We ran r²SCAN+rVV10 on amorphous Si50B45Ti5 oxide (remark: a learned potential made the glass; the cells have voids) and found that its harmonic heat capacity (100 K) is 0.292 J/(g K), its harmonic heat capacity (150 K) is 0.440 J/(g K), its harmonic heat capacity (200 K) is 0.569 J/(g K), its harmonic heat capacity (250 K) is 0.681 J/(g K), its harmonic heat capacity (300 K) is 0.778 J/(g K) and its harmonic heat capacity (400 K) is 0.932 J/(g K).

We ran r²SCAN+rVV10 on amorphous C52H48 at 1.716 g/cm³ (remark: a learned potential made the glass) and found that its harmonic heat capacity (500 K) is 1.81 J/(g K) and its harmonic heat capacity (600 K) is 2.09 J/(g K).

When amorphous Cr50Al25C25 is calculated with r2SCAN (remark: a learned potential made the glass), the harmonic heat capacity (100 K) is 0.229 J/(g K), the harmonic heat capacity (150 K) is 0.361 J/(g K), the harmonic heat capacity (200 K) is 0.451 J/(g K), the harmonic heat capacity (250 K) is 0.513 J/(g K), the harmonic heat capacity (300 K) is 0.556 J/(g K) and the harmonic heat capacity (400 K) is 0.608 J/(g K).

When non-crystalline HfO₂-ZrO₂-MgO (molar ratio 64:24:12) is calculated with r²SCAN+rVV10 (remark: a learned potential made the glass), the harmonic heat capacity (500 K) is 0.379 J/(g K) and the harmonic heat capacity (600 K) is 0.392 J/(g K).

We ran r²SCAN+rVV10 on amorphous Sn52Zn32W16 oxide (remark: a learned potential made the glass) and found that its harmonic heat capacity (100 K) is 0.171 J/(g K), its harmonic heat capacity (150 K) is 0.246 J/(g K), its harmonic heat capacity (200 K) is 0.303 J/(g K), its harmonic heat capacity (250 K) is 0.346 J/(g K), its harmonic heat capacity (300 K) is 0.379 J/(g K) and its harmonic heat capacity (400 K) is 0.421 J/(g K).

We ran r²SCAN+rVV10 on non-crystalline Al₂O₃-SrO-TiO₂ (molar ratio 33.3:42.7:24) (remark: a learned potential made the glass) and found that its harmonic heat capacity (500 K) is 0.719 J/(g K) and its harmonic heat capacity (600 K) is 0.748 J/(g K).

When amorphous In71Ga16Mg13 oxide is calculated with r²SCAN+rVV10 (remark: a learned potential made the glass), the harmonic heat capacity (500 K) is 0.464 J/(g K) and the harmonic heat capacity (600 K) is 0.477 J/(g K).

We ran r²SCAN+rVV10 on non-crystalline Ta₂O₅-TiO₂-PbO (molar ratio 33.3:40:26.7) (remark: a learned potential made the glass) and found that its harmonic heat capacity (500 K) is 0.377 J/(g K) and its harmonic heat capacity (600 K) is 0.390 J/(g K).

When a-Co₆₆P₂₄B₁₀ is calculated with r2SCAN (remark: a learned potential made the glass), the harmonic heat capacity (500 K) is 0.496 J/(g K) and the harmonic heat capacity (600 K) is 0.505 J/(g K).

We ran r²SCAN+rVV10 on non-crystalline Si₀.₇₄Y₀.₁₅Ca₀.₁₁O₀.₇₆N₀.₇ (remark: a learned potential made the glass) and found that its harmonic heat capacity (500 K) is 0.818 J/(g K) and its harmonic heat capacity (600 K) is 0.867 J/(g K).

We ran r²SCAN+rVV10 on amorphous B33Si31Ca27Al9 oxide (remark: a learned potential made the glass) and found that its harmonic heat capacity (500 K) is 0.996 J/(g K) and its harmonic heat capacity (600 K) is 1.06 J/(g K).

When non-crystalline HfO₂-La₂O₃-SrO-SiO₂ (molar ratio 64.4:13:12.4:10.2) is calculated with r²SCAN+rVV10 (remark: a learned potential made the glass), the harmonic heat capacity (100 K) is 0.140 J/(g K), the harmonic heat capacity (150 K) is 0.201 J/(g K), the harmonic heat capacity (200 K) is 0.247 J/(g K), the harmonic heat capacity (250 K) is 0.281 J/(g K), the harmonic heat capacity (300 K) is 0.306 J/(g K) and the harmonic heat capacity (400 K) is 0.338 J/(g K).